Computed values

Crystal & Symmetry & Method & Calculated energy gap [eV] \\
\hline
MgCd3S4 & R3m & DD-RSH-CAM & 3.23 \\